Computed values

crystal; symmetry; system; functional; remark; result; measured
CsAu3O2; P-3m1; -2.25% biaxial strain in the (10-10) plane, other dimensions held; vdW-DF-cx; doubtful: it relaxed to a cell whose proportions differ from the given one's by over 8%; "directionally averaged hole effective mass (harmonic mean) 0.418 m_0; E_strained − E_unstrained 4.641 meV per atom; half-trace of the in-plane stress tensor (compression negative) -1.589 GPa"; -
TiCl3 (titanium trichloride); -; 2D form; DFT (PBE); -; electron work function 5.20 eV; -
SnPtSe4; -; sheet; DFT (PBEsol); -; electron affinity 4.64 eV; -
alpha-cobalt; P63/mmc; -; AM05; -; "N(E) within ~0.2 eV of EF 0.851 states/eV per atom; near-EF spin polarization -62.40 %; GH 123.1 GPa; Hill-averaged Young's modulus 316.4 GPa; elastic stiffness constant C11 416.3 GPa; elastic stiffness constant C12 192.1 GPa"; shear modulus 76.532 GPa, Young's modulus 206.84 GPa (tension), C11 307 GPa (hcp), C12 165 GPa (hcp, single crystal, 298 K, adiabatic)
Ti2CGe MAX phase; P63/mmc; -; DFT (PBE); -; V/N 13.4 Å3/atom; -
B2 rubidium bromide; -; -; GW (G0W0@PBE); -; theoretical minimum direct band gap 6.657 eV; RbBr (NaCl structure, Fm-3m): band gap 7.2 eV
rhombohedral neodymium oxyfluoride; -; (0001) plane strained biaxially by -4.5%, remaining dimensions unchanged; DFT (PBEsol); -; net spin moment 1.00 μB per atom; -
TaOsMgZn; P4mm; at 8 gigapascals; PET-OMAD-S (machine-learned potential); -; V/N 15.0 Å3/atom; -
alumotantite (aluminum tantalate); -; uniaxially strained by -1% along [010]; DFT (PBE); doubtful; me* 1.13 m_0; -
Hf4Zr3N7; R-3m; uniaxially strained by +1% along [0001]; DFT (PBEsol); -; "a-axis lattice constant 3.185 Å; unit-cell edge length c 55.38 Å; crystal density 11.12 g cm⁻³; ⟨dNN⟩ 2.245 Å; shortest Hf–neighbor distance in the first coordination shell 2.223 Å; first-shell Hf bond distance (max.) 2.262 Å"; -
CuInS2 (copper indium sulfide); -; 2D form; DFT (PBE); -; E_f -0.27 eV atom⁻¹; -
InGa2P3; Cm; uniaxially strained by +1.5% along [100]; DFT (PBE); -; theoretical bandgap energy 1.16 eV; -
SnSiO4; Cmmm; biaxial ε∥ = +0.75%, (010) plane; DFT (PBEsol); -; theoretical bandgap energy 1.89 eV; -
TiMoIr3Co3; P-4m2; biaxial ε∥ = +1%, (001) plane; DFT (PBEsol); -; V/N 12.9 Å3/atom; -
cubic zinc indium sulfide; Fd-3m; -; DFT (PBE); -; theoretical bandgap energy 1.03 eV; band gap 2.4 eV (spinel, 80 K, photoluminescence and resonant Raman)
WMoO6; P21/m; uniaxially strained by -2% along [001]; DFT (PBE); -; me* 0.52 m_0; -
Zr2NiZnAl2; C2/m; biaxial ε∥ = -1%, (001) plane; DFT (PBEsol); -; V/N 16.3 Å3/atom; -
Ti2N2O; Cmc21; -; r2SCAN meta-GGA; -; first-shell N bond distance (max.) 1.921 Å; -
Ir2Cu3Al3; P-6m2; at 8 GPa; MACE-MPA-0 (machine-learned potential); -; V/N 14.1 Å3/atom; -
NbS2Cl2; C2/m; uniaxially strained by -1.2% along [001]; WC; -; theoretical minimum direct band gap 1.322 eV; -
NiZnSn2; P-3m1; -1.5% biaxial strain in the (11-20) plane; MS2; -; "N(E) within ~0.2 eV of EF 0.362 states/eV per atom; ⟨vF⟩ 9.317 10⁵ m/s"; -
Li2Be2CS; P4mm; -; PBE+D3(BJ); -; "crystal density 2.132 g cm⁻³; ⟨dNN⟩ 2.048 Å; a-axis lattice constant 3.258 Å; unit-cell edge length c 5.577 Å; average distance from the S site to its 13 nearest neighbors 2.640 Å"; -
Hf2ZrNbO8; Pmm2; +1% biaxial strain in the (001) plane; DFT (PBEsol); -; "first-shell O bond distance (max.) 2.592 Å; relative change in the (001) interplanar spacing -0.435 %"; -
Hf3ZrNb2N6; P3m1; -; PET-MAD-S 1.6 (machine-learned potential); -; bulk modulus B 225 GPa; -